Simulation summary

trigonal MoSnS2Se2 (space group #156) by rev-vdW-DF2 => atomic volume 21.8 Å³ per atom
TiSnTaS6, sheet, under an in-plane biaxial strain of +3.6% by DFT (PBEsol) (remark: doubtful) => electron work function 5.91 eV
ZrTiInC (space group P-6m2) by r2SCAN meta-GGA => density of states N(E) averaged over approximately EF ± 0.2 eV 0.277 states/eV per atom
Ga2AlP3 (space group Cmc21), Cmc21 order with 44% unlike pairs by r2SCAN meta-GGA (remark: doubtful: it includes the strain energy of another functional's geometry) => E_form -0.58 eV per atom
orthorhombic InB3N4 (space group #44) by PET-MAD-S 1.6 (machine-learned potential) (remark: doubtful: it includes the strain energy of another functional's geometry) => E_form -0.48 eV per atom
orthorhombic Ta2Si2CGe3 (space group #35) by DFT-LDA => density of states N(E) averaged over approximately EF ± 0.4 eV 0.457 states/eV per atom
orthorhombic ordered AlAs0.5Sb0.5 (space group #25) by DFT-LDA => direction-averaged hole mass mh (harmonic mean) 0.188 m_e
orthorhombic BaSrTiSnO6 (space group #47), under biaxial strain of -1.2% in the (100) plane by rigid-ion Morse (force field) => atomic volume 12.9 Å³ per atom
monoclinic manganese(II) chloride (space group #12) by optB88-vdW => atomic volume 22.5 Å³ per atom
4H-silicon (space group #194), under biaxial strain of +2% in the (11-20) plane by DFT (PBE) => direction-averaged hole mass mh (harmonic mean) 0.265 m_e, strain energy per atom 9.985 meV/atom, average in-plane normal stress (+ tensile, − compressive) 3.883 GPa [experimental value: unstrained Si (Fd-3m): hole mass = 0.56 m_e (single value)]
SnSi3 (space group P3m1), at 3 GPa by r2SCAN meta-GGA => unit cell dimension a 3.951 Å, lattice parameter c 26.58 Å, mass density 3.751 g/cm^3, mean nearest-neighbor separation 2.406 Å, smallest first-neighbour distance of tin 2.493 Å, maximum distance from Sn to its first-shell neighbors 2.684 Å
Cd4S2SeTe (space group Cm), -1% biaxial strain in the (001) plane by DFT (PBEsol) => direction-averaged hole mass mh (harmonic mean) 0.201 m_e, strain energy per atom 1.287 meV/atom, average in-plane normal stress (+ tensile, − compressive) -0.675 GPa
ordered GaTe0.25Se0.25S0.5, sheet, under an in-plane biaxial strain of +2% by PBE0@PBE (remark: doubtful) => ionization potential 6.71 eV
LiAgFe2O4 (space group P2/m) by DFT (PBE) => average nearest-neighbor distance at the 6-coordinate Fe site 2.061 Å
orthorhombic Mg2CdPb (space group #25), under biaxial strain of -1% in the (100) plane by DFT (PBE) => atomic volume 24.0 Å³ per atom
ScRuFe2O6 (space group R3) by DFT (PBE) (remark: doubtful) => mass density 5.447 g/cm^3, mean nearest-neighbor separation 1.970 Å, unit cell dimension a 5.115 Å, lattice parameter c 14.28 Å, average nearest-neighbor distance at the 6-coordinate Sc site 2.118 Å